{"formula": "LiSbS2", "sg": "R-3", "xc": "r2SCAN with independent particles and HSE06's gap, where absorption reaches 1 per μm", "remark": "by direct transitions alone, 0.55 eV above the indirect gap", "photon energy at which the absorption coefficient reaches 1 μm⁻¹ [eV]": 2.09}
{"formula": "InAlSeS2", "sg": "P61", "xc": "r2SCAN+rVV10 with independent particles and HSE06's gap, where absorption reaches 1 per μm", "remark": "by direct transitions alone, 0.24 eV above the indirect gap", "photon energy at which the absorption coefficient reaches 1 μm⁻¹ [eV]": 3.15}